We ran r2SCAN on a Cd dopant on a Zr site (CdZr) in monoclinic O2Zr (P21/c, no. 14) (net spin 1 μB at charge +1 and 0 μB at charge 0) (remark: the same atoms are lower as another defect) and found that its mass-weighted lattice relaxation ΔQ between the +1 and 0 charge states is 2.05 amu^½ Å and its maximum displacement of any atom between the q = +1 and q = 0 geometries is 0.23 Å. We ran r2SCAN on an O atom (bonded to 1 In and 3 Zn; 2.92 Å from the defect) at an O vacancy holding one H (charge +1; as H on metal; the missing O was bonded to 4 Zn; nearest metals Zn at 1.9 Å, Zn at 2.0 Å, Zn at 2.1 Å, Zn at 2.7 Å and Zn at 3.4 Å) in amorphous ternary oxide containing indium and zinc in a mole ratio of 1 to 3 (remark: not checked against measurements; a learned potential made the glass; without the cell's charged background, about 0.2 eV higher per unit of positive charge; with the core hole its sign may differ) and found that its O 1s XPS binding energy shift (initial-state approximation) referenced to the mean of all O sites in the defect-free film is -0.07 eV and its O 1s binding energy shift in the initial-state approximation, relative to the same atom without the defect is 0.07 eV. We ran r²SCAN+rVV10 on Be/Ge co-substituted wurtzite GaN with cation-site fractions of 12.5% Be and 12.5% Ge (stress-free, one quasi-random Ga36Be6Ge6N48 cell, single domain) (remark: this method missed its lab check) and found that its d33 is 2.1 pm/V, its d31 is -1.1 pm/V, its d15 is -2.5 pm/V and its thin-film piezoelectric coefficient d33,f along c, substrate-clamped is 1.58 pm/V. We ran r²SCAN+rVV10 on the band of the rock of CH2 bonded to C and Ru (mixed with the rock of CH3 bonded to C; the lower in wavenumber of 2 such; one mode per cell) at the reacting site after the step Ru(dmbd)(CO)3 → Ru(dmbd)(CO)2* + CO* (dmbd = 2,3-dimethylbutadiene) on bare Mo(110) surface (1.1 nm² cell) (remark: not checked against measurements; the product may have lower forms) and found that its IR intensity per cell with the field normal to the surface is 1.3 km/mol. When the reaction HI* → H* + I* on Ru(0001) precovered with 2.9 CH2CHCH2 per nm² (1.02 nm² cell) is calculated with RPBE//rev-vdW-DF2 (remark: the clean surface's value is doubtful), the TS energy shift, covered minus clean surface, gas-referenced is 0.40 eV. When an O atom (bonded to 4 Zn; 3.23 Å from the defect) at an O vacancy (charge 0; the missing O was bonded to 4 Zn; nearest metals Zn at 1.5 Å, Zn at 1.7 Å, Zn at 2.4 Å, Zn at 2.9 Å and Zn at 3.0 Å) in amorphous Ga-Zn oxide (Ga:Zn = 1:5) is calculated with LAK on r²SCAN geometries (remark: such values missed their lab check; a learned potential made the glass; includes a lasting rearrangement of the glass), the ¹⁷O QCC (C_Q) is -1.84 MHz. When the reaction SiFI* → SiI* + F* on Si-terminated HfSi(210) (axes b < c < a) is calculated with r²SCAN+rVV10//rev-vdW-DF2 (remark: not checked against measurements), the reaction energy for separately adsorbed reactants and products is -0.20 eV. We ran HSE06 on r²SCAN geometries on a Ga atom (bonded to 4 O; 3.00 Å from the defect) at an O vacancy with one H 2.7 Å away (charge -1; as H on metal; the missing O was bonded to 2 In and 1 Zn; the metals nearest to the vacant site are Zn at 1.7 Å, In at 1.7 Å, In at 2.3 Å, Zn at 3.2 Å and In at 3.3 Å) in low-density a-InGaZnO4 model with ρ = 5.53 g·cm⁻³ (remark: such values missed their lab check; a learned potential made the glass; metals trap two of the electrons, and in HSE06 such forms are almost never as stable as charge +1) and found that its C_Q(⁷¹Ga) is 21.8 MHz. We ran HSE06 on Mn in an interstitial position (Mn_i) in FeSi-type RuSi (P213, no. 198) (with the pure elements as reservoirs) (remark: an unsure finite-size correction; a lower state may be missing; a hybrid suits this metal reservoir poorly; not checked against measurements) and found that its formation energy with the Fermi level at midgap is 4.91 eV, its most stable charge state with the Fermi level at midgap is 0.00 e, its ΔE_f(q = +2) with the Fermi energy at the VBM is 4.32 eV, its ΔE_f(q = +1) with the Fermi energy at the VBM is 4.60 eV, its ΔE_f(q = 0) with the Fermi energy at the VBM is 4.91 eV and its ΔE_f(q = -1) with the Fermi energy at the VBM is 5.54 eV. We ran r²SCAN+rVV10 on tetragonal (P42/nmc) ZrO2 with Ba on 6.25% of the cation sites and Ta on 12.5% of the cation sites (stress-free, one quasi-random Zr26Ta4Ba2O64 cell) (remark: the tetragonal cell is distorted, and is tetragonal only on average) and found that its unit-cell volume per cation site is 34.65 Å^3. When (CH3)3CNH2/HfN(100) with mixed Hf/N termination is calculated with rev-vdW-DF2, the change in zero-point energy upon adsorption is 0.04 eV, the adsorbate net charge from Bader charge analysis is -0.09 e, the work function change upon adsorption at one adsorbate per 1.03 nm² is -0.56 eV and the highest-frequency harmonic mode of the adsorbate is 3300 cm^-1. When Zn-substituted GaSb (F-43m, 1.56% Zn occupancy on the Ga site, 2.7×10²⁰ cm⁻³) (periodic array of neutral dopants, at the undoped r2SCAN+rVV10 lattice) is calculated with r2SCAN (remark: not checked against measurements), the change in Fermi level penetration into the valence band caused by the spin–orbit interaction (undoped host, rigid-band model, matched hole concentration) is 0.139 eV. We ran r²SCAN on r²SCAN+rVV10 geometries on reacted Cl2 (split into Cl (on Hf) and Cl (on N)) on aminated m-HfO2(001) (3.8 μ-NH2 nm⁻², 3.8 μ-OH nm⁻²) (coverage 0.95 per nm²) (remark: the surface is metastable, as it has a lower form; other products may be lower) and found that its adsorbate-induced vacuum level shift relative to the adsorbate-free surface is 0.81 eV. We ran r2SCAN on Al on Y's site next to Si on Y's site in cubic Y2O3 (Ia-3) (in its lowest form at each charge) (remark: not checked against measurements) and found that its lowest principal value of the defect elastic dipole, q = +1, Fermi energy at the valence-band maximum (expansion positive) is -30.7 eV, its intermediate principal double-force moment of the defect (elastic dipole, positive = expansive), charge +1, Fermi level at the top of the valence band is -26.5 eV and its highest principal component of the elastic dipole tensor, P_max (charge state +1, Fermi level at the valence band maximum, positive for expansion of the host) is -15.2 eV. We ran RPBE + harmonic transition-state theory on rescaled rev-vdW-DF2 geometries and vibrations on outward diffusion of O at the stepped Ir(211) surface (the most weakly bound atom of an adsorbed layer of 15.1 O atoms/nm² (11 per cell), with the others left on the surface, from its most stable site up to 2.15 Å deep to that on the surface) (remark: not checked against measurements) and found that its log10 k (k in s⁻¹) at 200 °C is -12.1, its log10 k (k in s⁻¹) at 300 °C is -7.7 and its log10 k (k in s⁻¹) at 400 °C is -4.6. When Li2Sn5 (P4/mbm, no. 127) (r2SCAN structure) is calculated with r2SCAN, the ρ₀λ product along a (constant mean free path approximation) is 10.6 ×10⁻¹⁶ Ω m², the product of bulk resistivity and electron mean free path for current along c, with constant mean free path is 10.1 ×10⁻¹⁶ Ω m² and the resistivity times electron mean free path (same λ for all states, from the directional mean of the conductivity) is 10.4 ×10⁻¹⁶ Ω m². We ran transition-state theory on RPBE-D3(0) on r²SCAN+rVV10 geometries on one Br atom on free-standing monolayer 1H-WSe2 with two Se vacancies, one in each face and as close as they can be (remark: not checked against measurements; bonds of the sheet break open; new bonds form within the sheet; an electronic state is unsure; the atom probably desorbs more easily than it passes; rough, by a factor of ten or more; no tunnelling) and found that its lg(k_cross/s⁻¹) for the barrier through the sheet (from the landing site, 25 °C) is -43.5 and its lg(k_cross/s⁻¹) for the barrier through the sheet (from the landing site, 400 °C) is -12.3. When gas-phase ligand exchange between InH2(CH3) and SiH4 to form InH3 and SiH3CH3 is calculated with ωB97M-V//ωB97X-D3(BJ) (remark: not checked against measurements), the ΔH_r(T = 298 K) is -21.7 kJ/mol, the Gibbs free energy change for the reaction at 100 °C and 1 bar is -17.1 kJ/mol, the Gibbs free energy change for the reaction at 200 °C and 1 bar is -16.2 kJ/mol, the Gibbs free energy change for the reaction at 300 °C and 1 bar is -15.4 kJ/mol and the Gibbs free energy change for the reaction at 400 °C and 1 bar is -14.7 kJ/mol. We ran PBEsol on rescaled r²SCAN geometries on S in an interstitial position (S_i) in MoSi2 (I4/mmm, no. 139) (most stable site, S next to 3 Si and 3 Mo, host Si displaced off the lattice sites, S taken from H2S with release of H2) (remark: not checked against measurements) and found that its dissolution energy neglecting zero-point vibrations is 6.26 eV and its solution energy including r2SCAN zero-point energy is 6.20 eV. When one impact of a neutral 15 eV Ar atom on monolayer graphene in vacuum (incident along the normal, on a line that passes 1.10 Å from C at the top and 1.11 Å from C at the top, slab at 0 K) is calculated with r²SCAN molecular dynamics (remark: not checked against measurements; one trajectory, not a mean), the kinetic energy of the reflected argon atom is 1.33 eV, the scattered Ar energy normalized to its incident energy is 8.8 %, the angle of emergence of the backscattered Ar from the normal is 5 ° and the θ_scat of reflected Ar (measured from the incident direction) is 175 °. We ran HSE06 on r²SCAN geometries on an O atom (bonded to 4 In; 2.71 Å from the defect) at an O vacancy holding one H (charge +1; as H on metal; the missing O was bonded to 4 In; nearest metals In at 2.0 Å, In at 2.3 Å, In at 2.4 Å, In at 2.8 Å and In at 4.0 Å) in amorphous form of In2O3 (remark: such values missed their lab check; a learned potential made the glass) and found that its ¹⁷O QCC (C_Q) is 2.17 MHz. When a neutral Sn atom on In's site in adsorbate-free InN(10-10) (1.61 nm² cell) is calculated with r²SCAN+rVV10 (remark: this method missed its lab check), the E(top layer) − E(layer 6) is -0.01 eV, the ΔE_seg from layer 6 to layer 2, negative when the atom prefers layer 2 is -0.45 eV, the E_seg (layer 6 → layer 3), negative if favorable is 0.11 eV and the segregation energy from the sixth to the fourth atomic layer, negative if favourable is -0.11 eV. We ran rev-vdW-DF2 on H* on Al/Ir-terminated IrAl(110) with 8.8 CH3* per nm² (1.02 nm² cell) and found that its shortest adsorbate-to-substrate H–Ir bond distance is 1.64 Å. When Zn on Si's site next to interstitial Cr in diamond cubic Si (Fd-3m) (in its lowest form at each charge) is calculated with HSE06, the defect relaxation volume for q = 0 is 9.8 Å^3, the minimum dE_f/dε over defect orientations for biaxial tensile strain in the (001) plane, charge state 0 is -96 meV/%, the (dE_f/dε_∥)_max over orientations, (001) biaxial strain, tension positive, q = 0 is -34 meV/%, the lowest slope of formation energy vs. tensile strain among defect orientations, uniaxial stress along [110], charge 0 is -57 meV/% and the strain derivative of the defect formation energy for uniaxial stress along [110] (tensile strain positive), charge state 0, maximum over defect orientations is 11 meV/%. We ran rev-vdW-DF2 on the decomposition of surface-bound CHCHCHCH to surface-bound CHCHCH and CH on aluminum-terminated Ni2Al3(10-11) and found that its length of the breaking C-C bond at the TS is 2.07 Å, its imaginary frequency of the transition state (magnitude, rigid slab) is 493 cm^-1, its total net Bader charge of the adsorbed species in the TS geometry is -3.46 e and its ΔE_ZPE‡ for the forward reaction is -0.12 eV. We ran PBE0-D4//rev-vdW-DF2 on gaseous Hf2(acac)2(OiPr)6 in the saturated vapor over solid Hf2(acac)2(OiPr)6 (molecular crystal, space group P-1, 1 formula unit per primitive cell, hypothetical packing copied from the Zr analogue) (remark: the same calculation in rev-vdW-DF2 missed its lab check on differences between like compounds; melting and decomposition are ignored; this method overstates metal-organics' vapor pressures, on average over tenfold) and found that its mole fraction x at the 1 Torr vapor-pressure temperature is 1. We ran PBEsol ΔSCF on r²SCAN geometries on a Mg–vacancy defect pair (MgTi–VO) in rutile O2Ti (charge 0, atom: O with 2 Ti at 1.85 to 1.87 Å and 1 Mg at 1.94 Å, 1.9 Å from the defect) (remark: such values missed their lab check) and found that its binding-energy shift of the O 1s photoemission peak from its position in the defect-free material is -0.11 eV. We ran DLPNO-CCSD(T)/CBS//B3LYP-D4 plus ωB97M-V/SMD solvation with no outer waters on the aqueous equilibrium [Sn(H3SiO4)(H2O)4]⁺ + H3SiO4⁻ ⇌ [Sn(H3SiO4)2(H2O)2] + 2 H2O (ligand, in any protonation state: silicate) (remark: the same calculation in ωB97M-V/SMD missed its lab check; the method's mean absolute error on like measurements is 9.5 log units) and found that its decadic logarithm of the complexation constant at 25 °C is 16.7. When the reaction CH3C(CH)NC* → CH3CCH* + CN* on Ni/Si-terminated NiSi(111) is calculated with RPBE//rev-vdW-DF2 (remark: not checked against measurements; the surface itself rearranges), the reaction energy for separately adsorbed reactants and products is -0.60 eV. We ran r²SCAN-D4/SMD//B3LYP-D4 on the Si-Ge bond-breaking step in wet etching of SiGe (modeled by the Si(GeH3)(OH)2-GeH3 cluster) by liquid water (4 further explicit waters, in pure water, associative path) (remark: this method missed its lab check) and found that its ΔG(separated reactants → reactant complex) at 25 °C is 8.0 kJ/mol, its ΔG of TS1 for Si-O bond formation at 25 °C with respect to the separate reactants is 54.6 kJ/mol, its relative Gibbs energy of intermediate 1 (adduct, 25 °C, separated reactants = 0) is 49.5 kJ/mol, its Gibbs energy of the Si–Ge cleavage/H-transfer transition state TS2 at 25 °C relative to the reactants at infinite separation is 57.3 kJ/mol, its relative free energy of the bond-cleaved second intermediate bearing a new group on its center (25 °C, sum of isolated reactants set to zero) is 34.0 kJ/mol and its product-complex free energy at 25 °C, referenced to the free reactants is -77.6 kJ/mol. When an O atom (bonded to 1 In and 2 Ga; 2.74 Å from the defect) at an O vacancy (charge 0; the missing O was bonded to 3 Ga and 1 Zn; nearest metals Ga at 1.4 Å, Ga at 1.8 Å, Ga at 2.4 Å, Zn at 2.5 Å and Ga at 3.7 Å) in amorphous In-Ga-Zn oxide (In:Ga:Zn = 1:4:1) is calculated with HSE06 on r²SCAN geometries (remark: such values missed their lab check; a learned potential made the glass), the ¹⁷O QCC (C_Q) is 3.94 MHz. We ran r2SCAN on an H atom (neighbours Ga at 1.63 Å (which has 3 O), Zn at 1.87 Å (3 O); nearest O at 2.77 and 2.81 Å) at an O vacancy holding one H (charge 0; as H on metal; the missing O was bonded to 2 Ga and 1 Zn; nearest metals Zn at 1.7 Å, Ga at 1.8 Å, Ga at 2.2 Å, Zn at 3.8 Å and Zn at 3.8 Å) in amorphous ternary oxide containing gallium and zinc in a mole ratio of 2 to 1 (remark: not checked against measurements; a learned potential made the glass; the structure isn't a minimum in HSE06; it may ionize in a larger cell; this form is never the stable one in HSE06) and found that its ¹H Fermi contact hyperfine coupling is 33.9 MHz, its ¹H HFCC (smallest-magnitude principal component) is 30.6 MHz, its ¹H hyperfine coupling tensor principal component (intermediate in magnitude) is 31.6 MHz and its principal ¹H hyperfine coupling constant of greatest magnitude is 39.6 MHz.